Simulation summary

1. Nb2V4ZnAl (space group P4/mmm, No. 123), metal: Al, role: anode: DFT-r2SCAN V_avg (vs. Al, lower cutoff 0.05 V) 0.15 V, Al storage capacity down to 0.05 V 2836 mAh/g, volume expansion on discharge to 0.05 V vs. Al metal 202 %
2. W11Mo2C13 (space group P-6m2, No. 187), metal: Al, role: anode: DFT-r2SCAN V_avg (vs. Al, lower cutoff 0.05 V) 0.08 V, Al storage capacity down to 0.05 V 1843 mAh/g, volume expansion on discharge to 0.05 V vs. Al metal 305 %